DFT results

crystal  system  theory  remark  result
MoO(CH3)F3* → MoOF3* + CH3* on Mo(110)  -  RPBE//rev-vdW-DF2  this method puts whole depositions too far uphill  reaction energy with each species adsorbed separately -0.87 eV
ruthenium (0001) surface with an ordered (2×2) oxygen adlayer in hcp hollows at 1/4 monolayer coverage  reaction H2 → H* + H* (on the surface's metal atoms), supercell area of 1.01 nm²  r2SCAN+rVV10  not checked against measurements  reaction energy from the separated reactants to the adsorbed products, with the surface annealed -0.86 eV